At the PBEsol on HSE06 geometries level, vanadium substituting for Si neighboring Mg substituting for Si in 4H-SiC (4H polytype, charge -2, spin 1/2, on the quasi-cubic site of Si and the quasi-cubic site of Si, about C1 symmetry, nucleus: V with 4 C at 1.85 to 2.01 Å, part of the defect and with the most spin) shows a net spin on the atom (in its Voronoi cell) of 0.906 electrons.

At the DD-PBE0 on HSE06 geometries level, a H_i-Ge_La pair in A-La2O3 (charge +1, spin 1/2, about Cs symmetry, nucleus: La with 7 O at 2.34 to 2.68 Å, 3.46 Å from the atom with the most spin, mean of 2 alike) (remark: this charge is never the stable one) shows a net spin on the atom (in its Voronoi cell) of 0.005 electrons.

At the DFT-HSE06 level, a S_Ge-Al_Ge pair in α-Ge (at the measured lattice, charge 0, spin 1/2, about C3v symmetry, nucleus: Ge with 4 Ge at 2.45 Å, 3.92 Å from the atom with the most spin, mean of 6 alike) (remark: the cell is far too small for this state; sensitive to the k-mesh) shows a net spin on the atom (in its Voronoi cell) of 0.016 electrons, a net s spin on the atom (in its PAW sphere) of 0.005 electrons, a net p spin on the atom (in its PAW sphere) of 0.003 electrons and a net d spin on the atom (in its PAW sphere) of 0.001 electrons.

According to r2SCAN on HSE06 geometries, a Pt_Si-Ga_Si pair in diamond cubic Si (Fd-3m) (charge 0, spin 1/2, about Cs symmetry, nucleus: Ga with 3 Si at 2.39 to 2.41 Å and 1 Pt at 2.50 Å, part of the defect, 2.5 Å from the atom with the most spin) has a net spin on the atom (in its Voronoi cell) of 0.015 electrons.

According to r2SCAN on HSE06 geometries, C on O's site next to C on O's site in HfO2 (Pca21) (charge +1, spin 1/2, on the O site with 4 Hf at a mean 2.18 Å and the O site with 4 Hf at a mean 2.18 Å, about C1 symmetry, nucleus: Hf with 6 O at 1.97 to 2.48 Å and 2 C at 2.27 to 2.29 Å, 2.27 Å from the atom with the most spin) (remark: the electron may be partly the host's own) has a net spin on the atom (in its Voronoi cell) of 0.100 electrons.

According to r2SCAN on HSE06 geometries, Mn_Ti in antiferrodistortive TiSrO3 (charge 0, spin 3/2, about C1 symmetry, nucleus: Mn with 6 O at 1.86 to 1.96 Å, part of the defect and with the most spin) (remark: some of the distortion may be the host's own; its structure isn't quite that of the measured centre) has a net spin on the atom (in its Voronoi cell) of 2.742 electrons.

At the DFT-HSE06 level, a H_i-Sr_Hf pair in ZrHfO4 (Pc) (polar orthorhombic phase, Hf and Zr in alternate (001) planes, charge 0, spin 1/2, about C1 symmetry, nucleus: Hf with 7 O at 2.03 to 2.25 Å, 2.09 Å from the atom with the most spin) (remark: this charge is never the stable one) shows a net spin on the atom (in its Voronoi cell) of -0.014 electrons, a net s spin on the atom (in its PAW sphere) of -0.001 electrons, a net p spin on the atom (in its PAW sphere) of -0.001 electrons and a net d spin on the atom (in its PAW sphere) of -0.013 electrons.

At the DFT-HSE06 level, Mg on Ga's site next to O on P's site in zinc-blende GaP (F-43m) (charge -1, spin 1/2, about Cs symmetry, nucleus: P with 4 Ga at 2.35 to 2.36 Å, 5.95 Å from the atom with the most spin, mean of 2 alike) shows a net spin on the atom (in its Voronoi cell) of 0.019 electrons, a net s spin on the atom (in its PAW sphere) of 0.003 electrons and a net p spin on the atom (in its PAW sphere) of 0.008 electrons.

According to r2SCAN on HSE06 geometries, C on Al's site next to F on O's site in α-Al2O3 (R-3c) (charge +3, spin 1/2, about C1 symmetry, nucleus: F with 2 Al at 1.86 to 1.87 Å, part of the defect, 2.78 Å from the atom with the most spin) has a net spin on the atom (in its Voronoi cell) of -0.001 electrons.

According to DFT-HSE06, Ge on Al's site next to a vacancy of N in wurtzite AlN (P63mc) (charge -3, spin 1/2, about Cs symmetry, nucleus: Al with 4 N at 1.83 to 2.02 Å, 2.77 Å from the atom with the most spin) has a net spin on the atom (in its Voronoi cell) of -0.001 electrons, a net s spin on the atom (in its PAW sphere) of -0.001 electrons and a net p spin on the atom (in its PAW sphere) of -0.001 electrons.

At the DD-PBE0 on HSE06 geometries level, Y_Sn in rutile SnO2 (P42/mnm) (charge 0, spin 1/2, about Cs symmetry, nucleus: Sn with 6 O at 2.06 to 2.08 Å, 4.74 Å from the atom with the most spin, mean of 2 alike) shows a net spin on the atom (in its Voronoi cell) of 0.000 electrons.

At the DFT-HSE06 level, Se_O in monoclinic ZrO2 (P21/c) (charge +3, spin 1/2, on the O site with 3 Zr at a mean 2.09 Å, about C1 symmetry, nucleus: Se with 2 O at 1.90 to 2.04 Å and 4 Zr at 2.58 to 3.03 Å, part of the defect and with the most spin) (remark: this charge is never the stable one) shows a net spin on the atom (in its Voronoi cell) of 0.482 electrons, a net s spin on the atom (in its PAW sphere) of 0.033 electrons, a net p spin on the atom (in its PAW sphere) of 0.311 electrons and a net d spin on the atom (in its PAW sphere) of 0.011 electrons.